Simulation summary

zinc blende GaP, antimony on the gallium site (SbGa), in its lowest form at each charge by r²SCAN (remark: not checked against measurements) => relaxation volume (charge 0) 18.3 Å³, slope of the formation energy with tensile biaxial strain in the (001) plane (charge 0) -115 meV/%, slope of the formation energy with tensile strain under uniaxial stress along [110] (charge 0) -57 meV/%
monoclinic HfO2 [P21/c], Lu on Hf's site next to a vacancy of O, in its lowest form at each charge by HSE (remark: not checked against measurements) => relaxation volume (charge -1, Fermi level at the valence band top) 3.8 Å³, relaxation volume (charge -1, Fermi level at the conduction band bottom) 3.8 Å³, slope of the formation energy with tensile biaxial strain in the (001) plane (charge -1, Fermi level at the valence band top) -112 meV/%, slope of the formation energy with tensile strain under uniaxial stress along [100] (charge -1, Fermi level at the valence band top) -65 meV/%
wurtzite GaN [P63mc, hexagonal], nitrogen–scandium complex (N_i–Sc_Ga), in its lowest form at each charge by DD-r2SCAN (remark: not checked against measurements) => relaxation volume (charge 0) 15.7 Å³, slope of the formation energy with tensile biaxial strain in the (001) plane (charge 0) -400 meV/%, slope of the formation energy with tensile strain under uniaxial stress along [100] (charge 0, minimum over orientations) -171 meV/%, slope of the formation energy with tensile strain under uniaxial stress along [100] (charge 0, maximum over orientations) -64 meV/%
alpha-Al2O3 [R-3c, rhombohedral], yttrium–silicon complex (YAl–SiAl), in its lowest form at each charge by HSE (remark: not checked against measurements) => relaxation volume (charge +1, Fermi level at the valence band top) 9.7 Å³, relaxation volume (charge +1, Fermi level at the conduction band bottom) 17.9 Å³, slope of the formation energy with tensile biaxial strain in the (001) plane (charge +1, Fermi level at the valence band top) -263 meV/%, slope of the formation energy with tensile strain under uniaxial stress along [100] (charge +1, Fermi level at the valence band top) -92 meV/%
Hf2Si [I4/mcm, tetragonal], vacancy–nitrogen complex (V_Hf–N_i) by r²SCAN => relaxation volume (192-site supercell) 2.5 Å³, distance from the defect atom to the nearest Hf atom 2.02 Å, distance from the N defect atom to the center of the vacant site 1.79 Å
zinc blende InP, phosphorus–carbon complex (PIn–CP), in its lowest form at each charge by HSE => relaxation volume (charge +1, Fermi level at the valence band top) -42.2 Å³, relaxation volume (charge +1, Fermi level at the conduction band bottom) -28.0 Å³, slope of the formation energy with tensile biaxial strain in the (001) plane (charge +1, Fermi level at the valence band top) 170 meV/%, slope of the formation energy with tensile strain under uniaxial stress along [110] (charge +1, Fermi level at the valence band top, minimum over orientations) 74 meV/%, slope of the formation energy with tensile strain under uniaxial stress along [110] (charge +1, Fermi level at the valence band top, maximum over orientations) 94 meV/%
C [Fd-3m], Al on C's site next to Al on C's site, in its lowest form at each charge by HSE => relaxation volume (charge 0) 16.2 Å³, slope of the formation energy with tensile biaxial strain in the (001) plane (charge 0) -838 meV/%, slope of the formation energy with tensile strain under uniaxial stress along [110] (charge 0, minimum over orientations) -558 meV/%, slope of the formation energy with tensile strain under uniaxial stress along [110] (charge 0, maximum over orientations) -272 meV/%
A-type La2O3, nitrogen–germanium complex (NO–GeLa), in its lowest form at each charge by HSE (remark: not checked against measurements) => relaxation volume (charge 0) 0.0 Å³, slope of the formation energy with tensile biaxial strain in the (001) plane (charge 0) 158 meV/%, slope of the formation energy with tensile strain under uniaxial stress along [100] (charge 0) 27 meV/%
zinc blende GaAs [F-43m, cubic], hydrogen–magnesium complex (H_i–Mg_Ga), in its lowest form at each charge by DD-r2SCAN => relaxation volume (charge 0) 16.0 Å³, slope of the formation energy with tensile biaxial strain in the (001) plane (charge 0, minimum over orientations) -94 meV/%, slope of the formation energy with tensile biaxial strain in the (001) plane (charge 0, maximum over orientations) -69 meV/%, slope of the formation energy with tensile strain under uniaxial stress along [110] (charge 0, minimum over orientations) -47 meV/%, slope of the formation energy with tensile strain under uniaxial stress along [110] (charge 0, maximum over orientations) -21 meV/%
Ni [Fm-3m], Ge on Ni's site next to a vacancy of Ni, in the lowest form on its migration path by GGA-PBEsol (remark: the same calculation in RPBE missed its lab check) => relaxation volume -1.6 Å³
rutile GeO2, aluminum–aluminum complex (AlGe–AlGe), in its lowest form at each charge by HSEsol (remark: not checked against measurements) => relaxation volume (charge -1, Fermi level at the valence band top) 0.0 Å³, relaxation volume (charge -1, Fermi level at the conduction band bottom) -8.3 Å³
rutile SnO2, indium–indium complex (InSn–InSn), in its lowest form at each charge by HSEsol (remark: not checked against measurements) => relaxation volume (charge -1, Fermi level at the valence band top) 9.4 Å³, relaxation volume (charge -1, Fermi level at the conduction band bottom) 0.8 Å³